4H-silicon carbide, interstitial nickel, 4H phase, neutral defects at a density of 1×10^20 cm^-3, orientationally averaged | r²SCAN + T-matrix and Boltzmann transport (remark: this method missed its lab check) | thermal conductivity (lattice part, 200 K) 315 W m⁻¹ K⁻¹ | thermal conductivity (lattice part, 400 K) 144 W m⁻¹ K⁻¹ | thermal conductivity (lattice part, 600 K) 97.2 W m⁻¹ K⁻¹